Computed values

Be<sub>3</sub>GeS<sub>5</sub> (C222<sub>1</sub>, orthorhombic), temperature: 300, grain: 20
functional: HSE06 hybrid DFT
lattice thermal conductivity along c at 300 K by the Boltzmann equation in HSE06: 25.10 W/(m K)

FrNb3O8 (P21/m), temperature: 300
functional: HSE06 hybrid DFT
lattice thermal conductivity along c at 300 K by the Boltzmann equation in HSE06: 1.20 W/(m K)

cubic gallium mononitride, temperature: 300, grain: 2
functional: HSE06 hybrid DFT
lattice thermal conductivity along c at 300 K by the Boltzmann equation in HSE06: 226.42 W/(m K)
expt.: GaN (P63mc): thermal conductivity = 2 W/(cm K), or 200 W/(m K) (single crystal, 1e+18 carriers per cm³, along c, 298 K, n-type, laser flash)

Mg6PdO8 (Fm-3m), temperature: 300
functional: HSE06 hybrid DFT
lattice thermal conductivity along c at 300 K by the Boltzmann equation in HSE06: 15.53 W/(m K)
rise in the lattice thermal conductivity in HSE06 at 300 K with one isotope of each element: 3.1 %

Si<sub>5</sub>As<sub>2</sub> (C2/m, monoclinic), temperature: 300
functional: HSE06 hybrid DFT
lattice thermal conductivity along c at 300 K by the Boltzmann equation in HSE06: 21.67 W/(m K)

SnGe<sub>5</sub>Si<sub>4</sub> (I-4, tetragonal), temperature: 300
functional: HSE06 hybrid DFT
lattice thermal conductivity along c at 300 K by the Boltzmann equation in HSE06: 39.06 W/(m K)

BaPbLa<sub>2</sub>Ga<sub>2</sub>O<sub>8</sub> (P2<sub>1</sub>, monoclinic), temperature: 300
functional: HSE06 hybrid DFT
lattice thermal conductivity along c at 300 K by the Boltzmann equation in HSE06: 1.69 W/(m K)

La₅NdAl₆O₁₈ (P321), temperature: 300, grain: 20
functional: HSE06 hybrid DFT
lattice thermal conductivity along c at 300 K by the Boltzmann equation in HSE06: 8.96 W/(m K)

SbBO<sub>4</sub> (I4<sub>1</sub>/amd, tetragonal), temperature: 300
functional: HSE06 hybrid DFT
lattice thermal conductivity along c at 300 K by the Boltzmann equation in HSE06: 28.58 W/(m K)

LiGa2AsSe2 (I-4m2), temperature: 300
functional: HSE06 hybrid DFT
lattice thermal conductivity along c at 300 K by the Boltzmann equation in HSE06: 7.71 W/(m K)

HfSnO4 (Cmmm), temperature: 300, grain: 20
functional: HSE06 hybrid DFT
lattice thermal conductivity along c at 300 K by the Boltzmann equation in HSE06: 48.32 W/(m K)

MgGa2GeN4 (I-42m), temperature: 300
functional: HSE06 hybrid DFT
lattice thermal conductivity along c at 300 K by the Boltzmann equation in HSE06: 93.93 W/(m K)

Sr<sub>2</sub>AlVO<sub>6</sub> (Fm-3m, cubic), temperature: 300, grain: 20
functional: HSE06 hybrid DFT
lattice thermal conductivity along c at 300 K by the Boltzmann equation in HSE06: 7.12 W/(m K)

Rb<sub>2</sub>Si<sub>4</sub>O<sub>9</sub> (P-1, triclinic), temperature: 300
functional: HSE06 hybrid DFT
lattice thermal conductivity along c at 300 K by the Boltzmann equation in HSE06: 0.80 W/(m K)

wurtzite beryllium monosulfide, temperature: 300
functional: HSE06 hybrid DFT
lattice thermal conductivity along c at 300 K by the Boltzmann equation in HSE06: 128.86 W/(m K)

InO (I4/mmm), temperature: 300
functional: HSE06 hybrid DFT
lattice thermal conductivity along c at 300 K by the Boltzmann equation in HSE06: 20.24 W/(m K)

Ag<sub>2</sub>PdPtS<sub>4</sub> (C2/m, monoclinic), temperature: 300
functional: HSE06 hybrid DFT
lattice thermal conductivity along c at 300 K by the Boltzmann equation in HSE06: 8.40 W/(m K)

rocksalt burnt lime (Fm-3m, cubic), temperature: 300
functional: HSE06 hybrid DFT
lattice thermal conductivity along c at 300 K by the Boltzmann equation in HSE06: 25.44 W/(m K)
expt.: thermal conductivity = 14 W/(m K) (ceramic, pore-free)

Ag<sub>3</sub>TaTe<sub>4</sub> (P-43m, cubic), temperature: 300
functional: HSE06 hybrid DFT
lattice thermal conductivity along c at 300 K by the Boltzmann equation in HSE06: 2.12 W/(m K)

beryllium telluride (F-43m, cubic), temperature: 300
functional: HSE06 hybrid DFT
lattice thermal conductivity along c at 300 K by the Boltzmann equation in HSE06: 87.16 W/(m K)

Lu<sub>2</sub>IBr<sub>5</sub> (F222, orthorhombic), temperature: 300
functional: HSE06 hybrid DFT
lattice thermal conductivity along c at 300 K by the Boltzmann equation in HSE06: 0.56 W/(m K)

Ga3AlN4 (Pmn21), temperature: 300
functional: HSE06 hybrid DFT
lattice thermal conductivity along c at 300 K by the Boltzmann equation in HSE06: 138.46 W/(m K)

Hf<sub>2</sub>TaO<sub>2</sub>N<sub>3</sub> (Cmcm, orthorhombic), temperature: 300, grain: 20
functional: HSE06 hybrid DFT
lattice thermal conductivity along c at 300 K by the Boltzmann equation in HSE06: 17.59 W/(m K)

Ga<sub>2</sub>Al<sub>2</sub>SnO<sub>8</sub> (C2/m, monoclinic), temperature: 300
functional: HSE06 hybrid DFT
lattice thermal conductivity along c at 300 K by the Boltzmann equation in HSE06: 15.77 W/(m K)
rise in the lattice thermal conductivity in HSE06 at 300 K with one isotope of each element: 2.1 %